With HSE06 hybrid DFT, we obtain for the molecular O2 interstitial defect in amorphous InZnO (In/Zn = 1/3) (remark: a learned potential made the glass; not checked against measurements, and a related check on crystals missed) a standard deviation over sites beside voids of the effective correlation energy U of 0.39 eV. With HSE06 (relaxed in HSE06), we obtain for an O2_i molecule in a-In-Ga-Zn-O at an In:Ga:Zn atomic ratio of 1:3:2 (remark: a learned potential made the glass; not checked against measurements, and a related check on crystals missed) a standard deviation over sites beside voids of the effective correlation energy U of 0.41 eV. With HSE06 hybrid DFT, we obtain for an interstitial O2 molecule in amorphous In-Ga oxide (In:Ga = 1:1) (remark: a learned potential made the glass; not checked against measurements, and a related check on crystals missed) a standard deviation over sites beside voids of the effective correlation energy U of 0.53 eV. With r2SCAN meta-GGA, we obtain for an O2_i molecule in a-In-Ga-Zn-O at an In:Ga:Zn atomic ratio of 4:1:1 (remark: a learned potential made the glass; not checked against measurements, and a related check on crystals missed) a standard deviation over sites beside voids of the effective correlation energy U of 0.39 eV.